First-principles data

Crystal	System	Functional	Remark	Result
non-crystalline SiO$_{2}$ carrying 4.1 Si-CH$_{3}$ moieties per nm²	etch step (*O)3Si(CH3) + HCl(g) → (*O)3SiCl + CH4(g) (HCl replacing CH3), surface Si with pre-reaction bonds to O of 1.62, 1.64 and 1.67 Å and to C of 1.85 Å, of which the 1.85 Å one breaks, lateral cell area 1.45 nm²	HSE06-D3(BJ)//r2SCAN+rVV10	one patch of a glass that a learned potential made; one site of one small amorphous model	calculated gap of the thin slab with its surface states (before the step) 6.96 eV; highest occupied level of the slab (before the step, relative to vacuum) -7.94 eV; lowest unoccupied level of the slab (before the step, relative to vacuum) -0.98 eV; calculated gap of the thin slab with its surface states (at the transition state) 6.07 eV
Si(111), with one H on each top Si atom	etch step (*Si)GeH2F + H2O(g) → *SiH + GeH2F(OH)(g) (H2O breaking the last Ge-Si back bond), 1.15 nm² cell	HSE06-D3(BJ)//r2SCAN+rVV10	its k-points omit Γ, so the gap may be too wide	calculated gap of the thin slab with its surface states (before the step) 1.85 eV; highest occupied level of the slab (before the step, relative to vacuum) -5.49 eV; lowest unoccupied level of the slab (before the step, relative to vacuum) -3.63 eV; calculated gap of the thin slab with its surface states (at the transition state) 1.85 eV; calculated gap of the thin slab with its surface states (after the step, with any gaseous product gone) 1.85 eV; highest occupied level of the slab (after the step, with any gaseous product gone, relative to vacuum) -5.27 eV